Formula  System  Method  Remark  IR intensity per cell from the dynamic dipole normal to the surface [km/mol]
α-cristobalite SiO2(101) with 4.9 single silanols per nm²  band of the antisymmetric Si-O stretch of O bonded to two Si (one mode per cell) at the reacting site after the step O-H* + SiH3(NiPr2) → O-SiH3* + HNiPr2, 1.6 nm² cell  r²SCAN+rVV10  not checked against measurements; the product may have lower forms  240